Calculated properties

trigonal FOY, Co dopant on an Y site ($\mathrm{Co_{Y}}$) by r2SCAN → local moment on the Co atom (charge 0, in its PAW sphere) 2.99 μB, local moment on the Co atom (charge -1, in its PAW sphere) 2.67 μB, local moment on the Co atom (charge -2, in its PAW sphere) 1.97 μB, local moment on the Co atom (charge -3, in its PAW sphere) 1.48 μB